the strontium hafnium tin oxide Sr<sub>2</sub>HfSnO<sub>6</sub> in P4/m (+1% biaxial strain in the (001) plane) was studied in DFT-PBEsol, where its energy difference ΔE with respect to the unstrained lattice equals 2.293 meV/atom and its mean in-plane stress (negative in compression) equals 2.902 GPa. Within SevenNet-0 (machine-learned potential), MgAlCH in P4/mmm (-1.5% uniaxial strain along [110]) (remark: doubtful: it relaxed to a cell whose proportions differ from the given one's by over 8%) is found to have an energy difference ΔE with respect to the unstrained lattice of 2.088 meV/atom and a uniaxial stress (+ tensile, − compressive) of -4.748 GPa. Li<sub>2</sub>N<sub>2</sub>S<sub>3</sub>O<sub>3</sub> in C2 (+2% uniaxial strain along [100], other dimensions held) was studied in PBE+D3, where its energy difference ΔE with respect to the unstrained lattice equals 1.028 meV/atom and its uniaxial stress (+ tensile, − compressive) equals 1.169 GPa. Ba2ZrTiO6 in P4mm (-1% biaxial strain in the (001) plane) was studied in PET-OMAD-S (machine-learned potential), where its energy difference ΔE with respect to the unstrained lattice equals 2.818 meV/atom and its mean in-plane stress (negative in compression) equals -3.314 GPa.